* RuO$_{4}$ adsorption complex on an amorphous SiO$_{2}$ surface carrying Si-CH$_{3}$ groups (4.1 groups/nm²), undissociated, 0.69 molecules/nm²: rev-vdW-DF2//r2SCAN+rVV10 (remark: not checked against measurements; one small patch, and a learned potential made the glass; at best metastable, as a reacted form is lower in r2SCAN+rVV10) adsorption energy (negative if bound) -0.43 eV